First-principles data

ScZr5 in P-62m
functional: LAK
calculated electronic band gap: 0.00 eV